ZrTiGe2O8 in I-4 / optB88-vdW (remark: doubtful) / hole mass (harmonic mean over directions): 1.585 m_e
scandium indium aluminum nitride Sc2In2Al3N7 in Cm, -2.4% [010] uniaxial strain, lateral dimensions fixed / DFT (r2SCAN) / hole mass (harmonic mean over directions): 1.122 m_e / energy relative to the unstrained cell: 7.351 meV/atom / uniaxial stress, positive in tension: -9.271 GPa
tetragonal zircon BiVO4 in I41/amd / DFT (r2SCAN) / hole mass (harmonic mean over directions): 0.770 m_e / shear modulus (Hill average): 37.71 GPa / Young's modulus (Hill average): 102.8 GPa / elastic constant C11: 208.8 GPa / elastic constant C12: 46.97 GPa
lead zinc sulfide PbZnS2 in P3m1, under 2 GPa pressure / DFT (r2SCAN) / hole mass (harmonic mean over directions): 0.561 m_e
scrutinyite-type stannic oxide / WC (remark: doubtful) / hole mass (harmonic mean over directions): 2.201 m_e
MgCdZnHgTe4 in Pmm2 / mBJ / hole mass (harmonic mean over directions): 0.351 m_e
C26H16O2 in P21/c / r²SCAN+D3(BJ) / hole mass (harmonic mean over directions): 1.918 m_e
LaKF4 in P4/mmm, on the lattice of LaAgF4 / WC (remark: doubtful) / hole mass (harmonic mean over directions): 2.458 m_e
Zn3STe2 in C222 / mTASK / hole mass (harmonic mean over directions): 0.337 m_e
rock-salt rubidium fluoride, under uniaxial strain of +1% in the [001] direction / vdW-DF-C09 (remark: doubtful) / hole mass (harmonic mean over directions): 2.658 m_e
Mg3Cd3S4Se2 in P3m1, +3% biaxial strain in the (0001) plane, other dimensions held / DFT (PBEsol) / hole mass (harmonic mean over directions): 0.462 m_e / energy relative to the unstrained cell: 15.88 meV/atom / mean in-plane stress, positive in tension: 3.383 GPa
carbon disulphide in Cmce, under 1 GPa pressure / DFT (LDA) / hole mass (harmonic mean over directions): 0.798 m_e
LiYbTe2 in Imma / DFT (r2SCAN) (remark: doubtful) / hole mass (harmonic mean over directions): 0.383 m_e
CdBH5 in C2/c, (001)-plane biaxial strain: -1.5%, cell clamped out of plane / DFT (LDA) / hole mass (harmonic mean over directions): 0.955 m_e
Ga7N2P5 in I-4m2 / DFT (PBEsol) / hole mass (harmonic mean over directions): 0.170 m_e / median energy of the optical transitions: 4.605 eV
SrCaPb in Pnma, +2.4% shear strain between [010] and [001] / DFT (LDA) (remark: doubtful: the gap is so narrow that the bands may be inverted) / hole mass (harmonic mean over directions): 0.208 m_e